Computed values

According to DFT-PBEsol, monoclinic SrGeN2(001) surface in No. 14 (film 13.1 angstroms in thickness) has a surface energy of 1.23 J/m2.
At the DFT-r2SCAN level, rock-salt cadmium(II) telluride in No. 225 shows a calculated band gap of 0.00 eV. When CdTe (sphalerite, F-43m) is measured, the band gap is 1.5 eV (at Γ).
According to DFT-r2SCAN, orthorhombic Hf5IrGa2 in No. 69 has a lattice constant a of 9.731 Å, a lattice constant b of 9.740 Å and a lattice constant c of 12.98 Å.
According to DFT-r2SCAN, tetragonal Zr2NiAl8 in No. 123 has a lattice constant a of 4.096 Å and a lattice constant c of 10.78 Å.
At the r²SCAN+D3(BJ)-ATM level, a neutral O vacancy defect (site 3 of 8) in monoclinic NbTi3O8 in No. 8 (36-atom host supercell, chemical potentials taken from the elemental phases) shows a formation energy of 5.66 eV.
At the DFT (LDA) level, a (11-20) slab of rhombohedral BaSiF6 (barium silicofluoride) in No. 166 (film 14.4 angstroms in thickness) (remark: doubtful: it includes the strain energy of another functional's geometry) shows a surface energy of 0.50 J/m2.
According to DFT-r2SCAN, Pd3NiSe4 in P42/m (remark: doubtful: the average over energy may be far from the value at the Fermi level itself, and can even change the other way) has a density of states within about 0.4 eV of the Fermi level of 0.544 states/eV per atom.
According to DFT-PBEsol, substitutional Al on the Ni site (site 2 of 3) in tetragonal Fe3Pt2Ni5 in No. 123 (20% Al doping) has a density of states within about 0.4 eV of the Fermi level of 0.983 states/eV per atom, a spin polarisation near the Fermi level of -44.80 %, a net spin moment of the cell of 10.39 μB and a largest spin moment on one atom of 2.760 μB.
At the DFT-PBEsol level, substitutional Si on the P site (site 2 of 2) in rhombohedral In6NP4As in No. 146 (on 1 of 8 sublattice sites) shows a substitution energy of 1.70 eV.
According to MN15-L, body-centered cubic molybdenum has a density of states within about 0.4 eV of the Fermi level of 0.640 states/eV per atom.
According to rMS-RPBEl, the (101) surface of Y3ScAg2 in P4/mmm (13.6 Å film) has a work function of 3.24 eV.
According to DFT-HSE06, MgY3Pd2CuAl2 in Amm2 has a density of states within about 0.4 eV of the Fermi level of 0.508 states/eV per atom.
At the DFT (LDA) level, tetragonal RhPt4(110) surface in No. 87 (film 4.4 angstroms in thickness) shows a density of states within about 0.2 eV of the Fermi level of 2.256 states/eV per atom.
According to r²SCAN+D3(BJ), monoclinic Cu2ZnSiS3Se(010) surface in No. 8 (film 3.7 angstroms in thickness) (remark: doubtful: it includes the strain energy of another functional's geometry) has a surface energy of 0.71 J/m2.
According to TASK, monoclinic In2Al3P5 in No. 5 has a hole mass (harmonic mean over directions) of 0.345 m_e.
According to PET-OMAD-S (machine-learned potential), trigonal ZrNb2WN4 in No. 156 has a volume of 10.6 Å³/atom.